{"compound": "CsCl-type LaIn", "method": "DFT-HSE06", "volume per atom [A^3/atom]": 31}
{"compound": "RbKTe", "space_group": "F-43m", "method": "DFT-r2SCAN", "calculated direct gap Eg,dir [eV]": 2.547}
{"compound": "Al2Pt5Y", "space_group": "I4/mmm", "method": "HSEsol", "volume per atom [A^3/atom]": 15}
{"compound": "PtV", "space_group": "P4/mmm", "system": "-2% [001] uniaxial strain", "method": "MEAM (force field)", "remark": "without LO-TO splitting", "highest phonon wavenumber at q = 0 (without LO–TO splitting) [cm^-1]": 548}